aqueous [NiF(H2O)5]²⁺, octahedral, doublet / B3LYP-D4/C-PCM with no outer waters / bond length d(Ni-F): 1.763 Å / d_min(Ni–OH2): 1.896 Å / longest Ni–OH2 bond length: 2.042 Å